Computed values

| crystal | space group | method | result |
|---|---|---|---|
| Ba$_{2}$PdS | R$\bar{3}$m, #166 | DFT-PBEsol | polycrystalline shear modulus in the Voigt-Reuss-Hill approximation 19.40 GPa; E$_{Hill}$ 49.90 GPa; c$_{11}$ 62.40 GPa; c$_{12}$ 22.46 GPa; c$_{13}$ 29.62 GPa |
| ordered LiTa$_{0.75}$Nb$_{0.25}$O$_{3}$ | Im$\bar{3}$m, #229 | SevenNet-0 (machine-learned potential) | polycrystalline shear modulus in the Voigt-Reuss-Hill approximation 89.18 GPa; E$_{Hill}$ 232.2 GPa; c$_{11}$ 418.0 GPa; c$_{12}$ 83.68 GPa; c$_{44}$ 56.93 GPa; ν$_{H}$ 0.302 |
| AuPd$_{4}$ | R$\bar{3}$m, #166 | PET-OMat-S (machine-learned potential) | polycrystalline shear modulus in the Voigt-Reuss-Hill approximation 37.65 GPa; E$_{Hill}$ 104.5 GPa; relative energy vs. the I4/mmm polymorph 9.53 meV atom⁻¹; ν$_{H}$ 0.388; polycrystalline longitudinal elastic wave velocity v$_{l}$ 3.972 km/s; v$_{t}$ (polycrystal) 1.699 km/s |
| Al$_{3}$As$_{6}$In$_{4}$P | R3m, #160 | SevenNet-0 (machine-learned potential) | polycrystalline shear modulus in the Voigt-Reuss-Hill approximation 21.60 GPa; E$_{Hill}$ 57.13 GPa; c$_{11}$ 86.65 GPa; c$_{12}$ 41.14 GPa; c$_{13}$ 34.03 GPa; c$_{33}$ 90.39 GPa |
| Cu$_{2}$Ir$_{2}$Pt$_{3}$ | R3m, #160 | PET-OMat-S (machine-learned potential) | polycrystalline shear modulus in the Voigt-Reuss-Hill approximation 85.60 GPa; E$_{Hill}$ 228.3 GPa; c$_{11}$ 377.5 GPa; c$_{12}$ 172.5 GPa; c$_{13}$ 156.3 GPa; c$_{33}$ 334.5 GPa |
| AgPt$_{4}$Zn$_{3}$ | I4/mmm, #139 | SevenNet-l3i5 (machine-learned potential) | polycrystalline shear modulus in the Voigt-Reuss-Hill approximation 42.19 GPa; E$_{Hill}$ 117.5 GPa; c$_{11}$ 224.3 GPa; c$_{12}$ 177.1 GPa; c$_{13}$ 156.4 GPa; c$_{33}$ 209.7 GPa |
| LaPSbY | R3m, #160 | PET-OMAD-S (machine-learned potential) | polycrystalline shear modulus in the Voigt-Reuss-Hill approximation 30.13 GPa; E$_{Hill}$ 78.66 GPa; c$_{11}$ 102.4 GPa; c$_{12}$ 38.34 GPa; c$_{13}$ 58.09 GPa; c$_{33}$ 94.30 GPa |
| ordered In$_{0.8}$Ga$_{0.2}$P$_{0.4}$As$_{0.6}$ | Cm, #8 | PET-OMAD-S (machine-learned potential) | polycrystalline shear modulus in the Voigt-Reuss-Hill approximation 28.25 GPa; E$_{Hill}$ 73.16 GPa; ν$_{H}$ 0.295; Vickers hardness (empirical model) 4.266 GPa; polycrystalline longitudinal elastic wave velocity v$_{l}$ 4.307 km/s; v$_{t}$ (polycrystal) 2.323 km/s |
| Al$_{3}$As$_{4}$Ga$_{3}$P$_{2}$ | P3m1, #156 | PET-MAD-S 1.6 (machine-learned potential) | polycrystalline shear modulus in the Voigt-Reuss-Hill approximation 42.99 GPa; E$_{Hill}$ 107.4 GPa; c$_{11}$ 133.8 GPa; c$_{12}$ 47.54 GPa; c$_{13}$ 30.31 GPa; c$_{33}$ 157.5 GPa |
| Au$_{2}$Mg$_{2}$Pb$_{2}$Sr | R$\bar{3}$m, #166 | PET-MAD-S 1.6 (machine-learned potential) | polycrystalline shear modulus in the Voigt-Reuss-Hill approximation 18.28 GPa; E$_{Hill}$ 47.81 GPa; c$_{11}$ 101.6 GPa; c$_{12}$ 36.59 GPa; c$_{13}$ 20.64 GPa; c$_{33}$ 47.39 GPa |
| LaTiAl2O6 | P4/mmm | SevenNet-0 (machine-learned potential) | polycrystalline shear modulus in the Voigt-Reuss-Hill approximation 89.87 GPa; E$_{Hill}$ 237.2 GPa; c$_{11}$ 341.6 GPa; c$_{12}$ 176.1 GPa; c$_{13}$ 144.5 GPa; c$_{33}$ 362.7 GPa |
| ClGaH$_{4}$Na$_{2}$O$_{4}$ | P4/nmm, #129 | DFT-PBEsol | polycrystalline shear modulus in the Voigt-Reuss-Hill approximation 16.39 GPa; E$_{Hill}$ 42.22 GPa; c$_{11}$ 50.84 GPa; c$_{12}$ 22.63 GPa; c$_{13}$ 25.83 GPa |
| Mo$_{3}$S$_{2}$Te$_{2}$ | C2/m, #12 | MACE-MPA-0 (machine-learned potential) | polycrystalline shear modulus in the Voigt-Reuss-Hill approximation 47.63 GPa; E$_{Hill}$ 120.4 GPa; ν$_{H}$ 0.264; polycrystalline longitudinal elastic wave velocity v$_{l}$ 4.494 km/s; v$_{t}$ (polycrystal) 2.546 km/s; Debye temperature derived from elastic moduli 312.6 K |
| AuInZr | P$\bar{4}$2m, #111 | PET-OMAD-S (machine-learned potential) | polycrystalline shear modulus in the Voigt-Reuss-Hill approximation 28.52 GPa; E$_{Hill}$ 78.29 GPa; ω$_{max}$(Γ) of the simulation cell 199.4 cm⁻¹; E − E(F$\bar{4}$3m ordering) 237.6 meV atom⁻¹; ν$_{H}$ 0.373; polycrystalline longitudinal elastic wave velocity v$_{l}$ 3.786 km/s |
| HgGaSbTe | R3m | SG4 | polycrystalline shear modulus in the Voigt-Reuss-Hill approximation 20.58 GPa; E$_{Hill}$ 53.76 GPa; c$_{11}$ 73.82 GPa; c$_{12}$ 29.97 GPa; c$_{13}$ 29.83 GPa; c$_{33}$ 91.09 GPa |
| InLaZn$_{2}$ | Cmcm, #63 | PET-OMat-S (machine-learned potential) | polycrystalline shear modulus in the Voigt-Reuss-Hill approximation 37.73 GPa; E$_{Hill}$ 93.24 GPa; ν$_{H}$ 0.235; polycrystalline longitudinal elastic wave velocity v$_{l}$ 3.939 km/s; v$_{t}$ (polycrystal) 2.317 km/s; Debye temperature derived from elastic moduli 270.0 K |